AsCdRb (P4/nmm, No. 129)
functional: HSEsol
energy of formation: -0.48 eV per atom

NbPa₃S₄ (R-3m, No. 166)
functional: r²SCAN
energy of formation: -1.49 eV per atom